Computed values

rhombohedral lanthanum aluminium oxide (space group R-3c, rhombohedral), nickel interstitial by r2SCAN meta-GGA → minimum Ni–O interatomic distance in charge state +3 1.79 angstrom, minimum Ni–O interatomic distance in charge state +2 1.84 angstrom, minimum Ni–O interatomic distance in charge state +1 1.95 angstrom, minimum Ni–O interatomic distance in charge state 0 1.93 angstrom
t-hafnium(IV) oxide, nickel-for-hafnium substitution by r2SCAN meta-GGA → minimum Ni–O interatomic distance in charge state -3 1.92 angstrom, distance of the Ni atom from the lattice site, charge -3 1.07 angstrom, minimum Ni–O interatomic distance in charge state -4 1.85 angstrom, distance of the Ni atom from the lattice site, charge -4 1.33 angstrom